Co2NiIr2Al5 (P1), P1 order by SOGGA11 (remark: doubtful: it includes the strain energy of another functional's geometry) → formation energy -0.74 eV per atom
ScGe2 (Cmcm), +3.38% shear strain between [100] and [001] by HISS → density of states within about 0.2 eV of the Fermi energy 0.307 states/eV per atom, total energy per atom referenced to zero strain 5.712 meV atom⁻¹, shear stress σs 3.033 GPa
KCrF2Cl2 (P4/mmm) by r2SCAN (remark: not the ground state) → formation energy -2.43 eV per atom
Ga4N2PAs (P3m1) by HSE06 (remark: doubtful: it includes the strain energy of another functional's geometry) → formation energy -0.19 eV per atom
MgTi3Fe8 (R3m) by BEEF-vdW (remark: doubtful) → total magnetic moment per atom 1.01 μB/atom
Tl3GaAlSb5 (Imm2) by PBEsol → V/N 33.4 Å3/atom
NbPt3 (Pmmn), +1% biaxial strain in the (100) plane by HSE06 → density of states within about 0.2 eV of the Fermi energy 0.391 states/eV per atom
C10H10O2S2 (C2/c), -0.75% biaxial strain in the (010) plane by r²SCAN+rVV10 → calculated VBM–CBM gap 3.70 eV